DFT results

Q: What does r2SCAN+rVV10 give for LiNa<sub>2</sub>Se<sub>4</sub>Ta (space group P-42m, No. 111)?
A: The n-type DOS effective mass is 2.0 mₑ, the electron effective density of states (Nc) at 300 K is 7.2e+19 per cm³, the splitting between the lowest and second-lowest conduction bands is 0.01 eV, the hole eff. mass is 2.9 mₑ, the valence-band density-of-states effective mass is 4.3 mₑ and the N<sub>V</sub> (300 K) is 2.2e+20 per cm³.

Task: estimate the r2SCAN result for AgPt<sub>2</sub>S<sub>4</sub> (space group P2/m, No. 10).
Answer: n-type DOS effective mass 0.54 mₑ, electron effective density of states (Nc) at 300 K 9.9e+18 per cm³, splitting between the lowest and second-lowest conduction bands 0.21 eV, hole eff. mass 0.78 mₑ, valence-band density-of-states effective mass 0.98 mₑ and N<sub>V</sub> (300 K) 2.4e+19 per cm³

Task: estimate the r2SCAN result for TlAsS2O8 (space group R-3).
Answer: n-type DOS effective mass 5.9 mₑ, electron effective density of states (Nc) at 300 K 3.6e+20 per cm³, splitting between the lowest and second-lowest conduction bands 0.00 eV, hole eff. mass 2.2 mₑ, valence-band density-of-states effective mass 2.0 mₑ and N<sub>V</sub> (300 K) 7.1e+19 per cm³

Task: estimate the r2SCAN+rVV10 result for C<sub>13</sub>H<sub>12</sub>O<sub>4</sub> (space group P2<sub>1</sub>, No. 4).
Answer: n-type DOS effective mass 8.3 mₑ, electron effective density of states (Nc) at 300 K 6e+20 per cm³, splitting between the lowest and second-lowest conduction bands 0.14 eV, hole eff. mass 4.5 mₑ, valence-band density-of-states effective mass 10 mₑ and N<sub>V</sub> (300 K) 8.1e+20 per cm³

Task: estimate the r2SCAN+rVV10 result for I<sub>7</sub>STa<sub>3</sub> (space group P3m1, No. 156).
Answer: n-type DOS effective mass 1.2 mₑ, electron effective density of states (Nc) at 300 K 3.3e+19 per cm³, splitting between the lowest and second-lowest conduction bands 1.13 eV, hole eff. mass 4.9 mₑ, valence-band density-of-states effective mass 12 mₑ and N<sub>V</sub> (300 K) 1e+21 per cm³

Task: estimate the r2SCAN+rVV10 result for Rb6AgCl5 (space group C2/m).
Answer: n-type DOS effective mass 1.2 mₑ, electron effective density of states (Nc) at 300 K 3.5e+19 per cm³, splitting between the lowest and second-lowest conduction bands 0.31 eV, hole eff. mass 9.5 mₑ, valence-band density-of-states effective mass 11 mₑ and N<sub>V</sub> (300 K) 9.1e+20 per cm³

Q: What does r2SCAN+rVV10 give for C13H12N2O3 (space group P-1)?
A: The n-type DOS effective mass is 4.1 mₑ, the electron effective density of states (Nc) at 300 K is 2.1e+20 per cm³, the splitting between the lowest and second-lowest conduction bands is 0.37 eV, the hole eff. mass is 13 mₑ, the valence-band density-of-states effective mass is 7.7 mₑ and the N<sub>V</sub> (300 K) is 5.4e+20 per cm³.

Q: What does r2SCAN+U+rVV10 give for BrCl<sub>3</sub>V (space group P2<sub>1</sub>/m, No. 11)?
A: The n-type DOS effective mass is 11 mₑ, the electron effective density of states (Nc) at 300 K is 8.6e+20 per cm³, the energy separation to the next conduction band of the same spin is 0.00 eV, the hole eff. mass is 5.0 mₑ, the valence-band density-of-states effective mass is 4.2 mₑ and the N<sub>V</sub> (300 K) is 2.2e+20 per cm³.

Task: estimate the r2SCAN+U+rVV10 result for VO(SO<sub>4</sub>)·3H<sub>2</sub>O (space group P2<sub>1</sub>/c, No. 14).
Answer: n-type DOS effective mass 14 mₑ, electron effective density of states (Nc) at 300 K 1.3e+21 per cm³, energy separation to the next conduction band of the same spin 0.00 eV, separation between E<sub>c</sub>↑ and E<sub>c</sub>↓ 0.73 eV, hole eff. mass 36 mₑ and valence-band density-of-states effective mass 13 mₑ

Task: estimate the r2SCAN+rVV10 result for C<sub>28</sub>H<sub>28</sub>CdCl<sub>2</sub>N<sub>8</sub> (space group P-1, No. 2).
Answer: n-type DOS effective mass 3.6 mₑ, electron effective density of states (Nc) at 300 K 1.7e+20 per cm³, splitting between the lowest and second-lowest conduction bands 0.00 eV, hole eff. mass 31 mₑ, valence-band density-of-states effective mass 12 mₑ and N<sub>V</sub> (300 K) 1.1e+21 per cm³

Q: What does r2SCAN give for Rb5CuO2(CO3) (space group Pmm2)?
A: The n-type DOS effective mass is 0.87 mₑ, the electron effective density of states (Nc) at 300 K is 2e+19 per cm³, the splitting between the lowest and second-lowest conduction bands is 1.11 eV, the hole eff. mass is 3.3 mₑ, the valence-band density-of-states effective mass is 6.4 mₑ and the N<sub>V</sub> (300 K) is 4e+20 per cm³.

Q: What does r2SCAN+rVV10 give for CuZn2SbSe4 (space group I-42m)?
A: The n-type DOS effective mass is 1.3 mₑ, the electron effective density of states (Nc) at 300 K is 3.9e+19 per cm³, the splitting between the lowest and second-lowest conduction bands is 0.07 eV, the hole eff. mass is 0.72 mₑ, the valence-band density-of-states effective mass is 1.8 mₑ and the N<sub>V</sub> (300 K) is 6.1e+19 per cm³.

Q: What does r2SCAN+rVV10 give for ORa<sub>2</sub>Sb<sub>2</sub>Sr<sub>2</sub> (space group I4/mmm, No. 139)?
A: The n-type DOS effective mass is 0.30 mₑ, the electron effective density of states (Nc) at 300 K is 4.1e+18 per cm³, the splitting between the lowest and second-lowest conduction bands is 1.02 eV, the hole eff. mass is 0.33 mₑ, the valence-band density-of-states effective mass is 0.76 mₑ and the N<sub>V</sub> (300 K) is 1.7e+19 per cm³.

Task: estimate the r2SCAN+rVV10 result for sodium hexabromorhenate (Na<sub>2</sub>ReBr<sub>6</sub>) (space group R-3, No. 148).
Answer: n-type DOS effective mass 5.5 mₑ, electron effective density of states (Nc) at 300 K 3.2e+20 per cm³, energy separation to the next conduction band of the same spin 0.03 eV, hole eff. mass 2.6 mₑ, valence-band density-of-states effective mass 2.7 mₑ and N<sub>V</sub> (300 K) 1.1e+20 per cm³

Q: What does r2SCAN+U give for Cl<sub>4</sub>CrV (space group C2/c, No. 15)?
A: The n-type DOS effective mass is 4.1 mₑ, the electron effective density of states (Nc) at 300 K is 2.1e+20 per cm³, the energy separation to the next conduction band of the same spin is 1.38 eV, the hole eff. mass is 5.3 mₑ, the valence-band density-of-states effective mass is 8.6 mₑ and the N<sub>V</sub> (300 K) is 6.4e+20 per cm³.

Task: estimate the r2SCAN+rVV10 result for C15H7BBr4F2N2 (space group C2/c).
Answer: n-type DOS effective mass 6.6 mₑ, electron effective density of states (Nc) at 300 K 4.2e+20 per cm³, splitting between the lowest and second-lowest conduction bands 0.00 eV, hole eff. mass 16 mₑ, valence-band density-of-states effective mass 11 mₑ and N<sub>V</sub> (300 K) 9.8e+20 per cm³

Q: What does r2SCAN give for TlAsClF3 (space group P-1)?
A: The n-type DOS effective mass is 0.98 mₑ, the electron effective density of states (Nc) at 300 K is 2.4e+19 per cm³, the splitting between the lowest and second-lowest conduction bands is 0.38 eV, the hole eff. mass is 3.7 mₑ, the valence-band density-of-states effective mass is 5.2 mₑ and the N<sub>V</sub> (300 K) is 2.9e+20 per cm³.

Q: What does r2SCAN give for monoclinic Lu2O3 (space group C2/m)?
A: The n-type DOS effective mass is 1.0 mₑ, the electron effective density of states (Nc) at 300 K is 2.6e+19 per cm³, the splitting between the lowest and second-lowest conduction bands is 0.59 eV, the hole eff. mass is 2.9 mₑ, the valence-band density-of-states effective mass is 4.8 mₑ and the N<sub>V</sub> (300 K) is 2.6e+20 per cm³.

Q: What does r2SCAN+rVV10 give for IP<sub>7</sub>Sr<sub>2</sub> (space group P2<sub>1</sub>3, No. 198)?
A: The n-type DOS effective mass is 7.9 mₑ, the electron effective density of states (Nc) at 300 K is 5.6e+20 per cm³, the splitting between the lowest and second-lowest conduction bands is 0.00 eV, the hole eff. mass is 2.9 mₑ, the valence-band density-of-states effective mass is 6.2 mₑ and the N<sub>V</sub> (300 K) is 3.8e+20 per cm³.

Q: What does r2SCAN give for CsF<sub>6</sub>LiTh (space group P312, No. 149)?
A: The n-type DOS effective mass is 0.71 mₑ, the electron effective density of states (Nc) at 300 K is 1.5e+19 per cm³, the splitting between the lowest and second-lowest conduction bands is 0.43 eV, the hole eff. mass is 5.9 mₑ, the valence-band density-of-states effective mass is 7.7 mₑ and the N<sub>V</sub> (300 K) is 5.3e+20 per cm³.

Task: estimate the r2SCAN+rVV10 result for Br<sub>6</sub>Fr<sub>2</sub>RbY (space group Fm-3m, No. 225).
Answer: n-type DOS effective mass 0.36 mₑ, electron effective density of states (Nc) at 300 K 5.5e+18 per cm³, splitting between the lowest and second-lowest conduction bands 0.13 eV, hole eff. mass 2.7 mₑ, valence-band density-of-states effective mass 9.4 mₑ and N<sub>V</sub> (300 K) 7.2e+20 per cm³

Q: What does r2SCAN give for calcium gallate (CaGa<sub>2</sub>O<sub>4</sub>) (space group Pbcm, No. 57)?
A: The n-type DOS effective mass is 0.33 mₑ, the electron effective density of states (Nc) at 300 K is 4.7e+18 per cm³, the splitting between the lowest and second-lowest conduction bands is 1.60 eV, the hole eff. mass is 6.4 mₑ, the valence-band density-of-states effective mass is 7.8 mₑ and the N<sub>V</sub> (300 K) is 5.5e+20 per cm³.

Q: What does r2SCAN give for As<sub>3</sub>RbZn<sub>4</sub> (space group P4/mmm, No. 123)?
A: The n-type DOS effective mass is 0.57 mₑ, the electron effective density of states (Nc) at 300 K is 1.1e+19 per cm³, the splitting between the lowest and second-lowest conduction bands is 1.01 eV, the hole eff. mass is 0.51 mₑ, the valence-band density-of-states effective mass is 2.4 mₑ and the N<sub>V</sub> (300 K) is 9.3e+19 per cm³.

Task: estimate the r2SCAN+rVV10 result for Cd<sub>2</sub>Cs<sub>2</sub>S<sub>4</sub>Sr (space group C2/m, No. 12).
Answer: n-type DOS effective mass 0.32 mₑ, electron effective density of states (Nc) at 300 K 4.4e+18 per cm³, splitting between the lowest and second-lowest conduction bands 0.86 eV, hole eff. mass 1.5 mₑ, valence-band density-of-states effective mass 2.8 mₑ and N<sub>V</sub> (300 K) 1.2e+20 per cm³

Q: What does r2SCAN give for AsHNa<sub>2</sub>Zn (space group P2<sub>1</sub>/m, No. 11)?
A: The n-type DOS effective mass is 0.79 mₑ, the electron effective density of states (Nc) at 300 K is 1.7e+19 per cm³, the splitting between the lowest and second-lowest conduction bands is 0.12 eV, the hole eff. mass is 0.41 mₑ, the valence-band density-of-states effective mass is 1.7 mₑ and the N<sub>V</sub> (300 K) is 5.6e+19 per cm³.

Task: estimate the r2SCAN+rVV10 result for Cl<sub>2</sub>CsFLi<sub>2</sub> (space group Cmcm, No. 63).
Answer: n-type DOS effective mass 0.49 mₑ, electron effective density of states (Nc) at 300 K 8.5e+18 per cm³, splitting between the lowest and second-lowest conduction bands 0.53 eV, hole eff. mass 4.4 mₑ, valence-band density-of-states effective mass 15 mₑ and N<sub>V</sub> (300 K) 1.4e+21 per cm³

Q: What does r2SCAN+rVV10 give for C<sub>13</sub>H<sub>14</sub>Cl<sub>2</sub>N<sub>2</sub>Zn (space group P2<sub>1</sub>/m, No. 11)?
A: The n-type DOS effective mass is 2.7 mₑ, the electron effective density of states (Nc) at 300 K is 1.1e+20 per cm³, the splitting between the lowest and second-lowest conduction bands is 0.10 eV, the hole eff. mass is 22 mₑ, the valence-band density-of-states effective mass is 17 mₑ and the N<sub>V</sub> (300 K) is 1.7e+21 per cm³.

Task: estimate the r2SCAN+U+rVV10 result for Cl<sub>6</sub>CrTlY (space group C2, No. 5).
Answer: n-type DOS effective mass 9.9 mₑ, electron effective density of states (Nc) at 300 K 7.9e+20 per cm³, energy separation to the next conduction band of the same spin 1.49 eV, separation between E<sub>c</sub>↑ and E<sub>c</sub>↓ 1.35 eV, hole eff. mass 12 mₑ and valence-band density-of-states effective mass 8.2 mₑ

Q: What does r2SCAN+rVV10 give for Ag<sub>2</sub>KLaSb<sub>2</sub> (space group P-3m1, No. 164)?
A: The n-type DOS effective mass is 1.6 mₑ, the electron effective density of states (Nc) at 300 K is 4.9e+19 per cm³, the splitting between the lowest and second-lowest conduction bands is 1.18 eV, the hole eff. mass is 0.18 mₑ, the valence-band density-of-states effective mass is 0.49 mₑ and the N<sub>V</sub> (300 K) is 8.7e+18 per cm³.

Q: What does r2SCAN+U give for CsMoO<sub>8</sub>V<sub>2</sub> (space group P-1, No. 2)?
A: The n-type DOS effective mass is 3.1 mₑ, the electron effective density of states (Nc) at 300 K is 1.4e+20 per cm³, the energy separation to the next conduction band of the same spin is 0.38 eV, the hole eff. mass is 4.3 mₑ, the valence-band density-of-states effective mass is 9.3 mₑ and the N<sub>V</sub> (300 K) is 7.1e+20 per cm³.

Q: What does r2SCAN give for Ag<sub>3</sub>Cl<sub>2</sub>F<sub>6</sub>P (space group C2/m, No. 12)?
A: The n-type DOS effective mass is 0.54 mₑ, the electron effective density of states (Nc) at 300 K is 1e+19 per cm³, the splitting between the lowest and second-lowest conduction bands is 2.42 eV, the hole eff. mass is 1.4 mₑ, the valence-band density-of-states effective mass is 1.6 mₑ and the N<sub>V</sub> (300 K) is 4.9e+19 per cm³.

Task: estimate the r2SCAN+rVV10 result for Cl<sub>6</sub>CsLiSe (space group P312, No. 149).
Answer: n-type DOS effective mass 9.0 mₑ, electron effective density of states (Nc) at 300 K 6.7e+20 per cm³, splitting between the lowest and second-lowest conduction bands 0.01 eV, hole eff. mass 14 mₑ, valence-band density-of-states effective mass 20 mₑ and N<sub>V</sub> (300 K) 2.3e+21 per cm³